Simulation summary

Crystal, Space group, Theory, Result
K7LiPb8O12(11-20) slab, "R3, no. 146", r2SCAN meta-GGA, surface formation energy 0.47 J m-2
ScTaFe2, "Fm-3m, no. 225", r2SCAN meta-GGA, largest local moment 1.09 Bohr magnetons; μ_0M_s 0.00 T; absolute value of the spin polarization at E_F 0.00 %; FM stabilisation energy against the most favourable competing order -6 meV per magnetic atom
Sc3HfZrCN4, "I4mm, no. 107", r2SCAN meta-GGA, ρ 6.67 g/cm³; energy relative to competing phases 26 meV/atom; cohesive energy E_c 7.02 eV per atom; D(E_F) 0.12 per eV per atom
SrSiAs2, I-42d, r2SCAN meta-GGA, heat of formation -0.75 eV per atom